First-principles data

MACE-MPA-0 (machine-learned potential) predicts that CdTiAlGa [Pmmm] (3 + 3 superlattice) has a compression modulus of 99 GPa.

LDA gives ordered HfS0.5Se1.25Te0.25 [P3m1, No. 156] (remark: doubtful: it includes the strain energy of another functional's geometry) a heat of formation of -1.40 eV/atom.

PBEsol+D3(BJ) gives AuBiCeSb [Pmm2, No. 25] (remark: doubtful: it includes the strain energy of another functional's geometry) a heat of formation of -0.64 eV/atom.

PBEsol gives Au2CuPdPt2Ti2 [P-4m2, No. 115] (1 + 1 superlattice) a heat of formation of -0.58 eV/atom.

PBEsol predicts that ordered Mo0.5W0.5N [P-6m2, No. 187] (2 + 2 superlattice) has a near-Fermi-level density of states (DOS, window half-width ≈ 0.4 eV) of 0.528 states/eV per atom.

SevenNet-l3i5 (machine-learned potential) predicts that GaLa6Mg4Sn [Cmmm, No. 65] (1 + 1 superlattice) has a compression modulus of 37 GPa.

r2SCAN+SOC gives ordered Ti3Sn0.5Ge0.5N [C2/m, No. 12] (2 + 2 superlattice) (remark: doubtful: it includes the strain energy of another functional's geometry) a heat of formation of -1.17 eV/atom.

PBEsol predicts that TiTe [P-6m2] has a near-Fermi-level density of states (DOS, window half-width ≈ 0.4 eV) of 0.519 states/eV per atom.

PET-OMAD-S (machine-learned potential) predicts that Ge2Y [C2/m, No. 12] has a heat of formation of -0.62 eV/atom.

r2SCAN predicts that Co3Ni4Ru3Y2 [P6/mmm, No. 191] (2 + 2 superlattice) has a net spin moment of 0.50 μB per atom.

PBEsol gives Cu2InSn [P-3m1, No. 164] (2 + 2 superlattice) a volume per atom of 18.1 Å3/atom.

PBEsol gives P2ScTi3 [I4mm, No. 107] a heat of formation of -1.17 eV/atom.